{"formula": "Al2Ga3N2As3", "sg": "R3m", "case": "(11-20) facet, 5.5-Å-thick slab", "xc": "HSE", "remark": "doubtful: it includes the strain energy of another functional's geometry", "surface formation energy [J m⁻²]": 0.4}
{"formula": "Ta2O5", "sg": "Pmmn", "case": "Al substituting for Ta, 25% Al", "xc": "PBEsol+SOC", "total magnetic moment per cell [μB]": 2, "maximum spin magnetic moment on a single atom [μB]": 0.841, "maximum absolute local orbital moment [μB]": 0.003}